First-principles data

tetragonal ZrOS (P4/nmm); r2SCAN; shallow-donor binding energy in the hydrogenic effective-mass approximation: 14.5 meV; donor Bohr radius: 22.6 Å; total (electronic + ionic) dielectric constant ε_0 for screening of a point charge: 21.8
Bi2TeS5 (P2_1/m), scheme: MBD-FI, parts: layers; HSE06+MBD-FI (on r2SCAN+rVV10's structures); HSE06+MBD-FI exfoliation energy: 24.6 meV/Å²
cadmium zinc telluride Cd3ZnTe4 (I-42m); HSE06+D3; net magnetic moment μ: 0.00 μB/atom
barium tungsten oxide BaW2O6 (C2/m); r2SCAN+U (remark: the magnetic order is undecided); largest local moment: 0.45 μ_B; saturation magnetisation μ_0M_s: 0.17 T; energy advantage of parallel spin alignment over the best alternative arrangement: 0.0 meV per magnetic atom
NiRh3Cd2 (R-3m); r2SCAN (remark: −0.80 eV and −0.43 eV on other faces); H adsorption energy (r2SCAN): -0.65 eV
silver gallium aluminum oxide Ag2GaAlO4 (P2/m); r2SCAN; modulus of rigidity (G): 55 GPa; elastic modulus: 150 GPa
indium gallium arsenide InGa7As8 (F-43m); HSE06; average volume per atom: 23.6 Å^3/atom
Re-Rh compound Re2Rh (Cmcm), (0 0 1)-oriented surface, sites: 1; RPA, on RPBE's structures; RPA adsorption energy of OH: -0.88 eV
Sc2GeO5 (C2/c); derived from HSE06, and from the study of self-trapping (r2SCAN, with the carrier's self-interaction removed), with any spin-orbit correction; theoretical E_g (incl. any SOC shift) − STH level depth: 4.15 eV
platinum silicide PtSi2 (Pnnm); r2SCAN; mean energy for a set of vacant lattice sites: 1.87 eV
Rb2Ca6Si4O15 (P2/c); r2SCAN; bulk elastic modulus: 95 GPa
B2 CaCd; r2SCAN; theoretical density: 4.56 g/cc; decomposition energy (negative if stable): -41 meV per atom; atomization energy per atom: 1.96 eV per atom; density of states at the Fermi level: 0.59 per eV per atom
Dy3Ag6Sn5 (Immm), (130) surface; r2SCAN+rVV10; surface energy γ: 1.05 J/m2
holmium hafnium nitride HoHfN2 (P4/mmm); r2SCAN; modulus of rigidity (G): 169 GPa; elastic modulus: 408 GPa
lead tin telluride PbSn4Te5 (I4/mmm); HSE06; theoretical band gap: 0.35 eV
orthorhombic holmium orthochromite; r2SCAN+U; theoretical density: 8.13 g/cc; decomposition energy (negative if stable): -58 meV per atom
LaCr4N4 (I4/m); r2SCAN+rVV10; average volume per atom: 11.1 Å^3/atom
lithium bismuth telluride LiBiTe2 (R-3m); r2SCAN+rVV10; modulus of rigidity (G): 21 GPa; elastic modulus: 52 GPa
bismuth trisulfide (Pnma), (1 0 0)-oriented surface; HSE06, as a correction to r2SCAN+rVV10; IP (HSE06, most stable facet): 6.01 eV; EA (HSE06): 4.14 eV
Sr2P2S6 (P2_1/c); r2SCAN; average volume per atom: 24.2 Å^3/atom
L21 Pd2ZrSn, (3 3 1)-oriented surface; r2SCAN; electron work function: 4.37 eV
La5V3O7S6 (Pmmn); r2SCAN+rVV10; average volume per atom: 16.5 Å^3/atom
W3Al (Pm-3n), (100) surface; r2SCAN; surface energy γ: 3.22 J/m2
Zr3AsN (Cmcm); r2SCAN; theoretical density: 7.21 g/cc; decomposition energy (negative if stable): -41 meV per atom; atomization energy per atom: 6.40 eV per atom; density of states at the Fermi level: 0.31 per eV per atom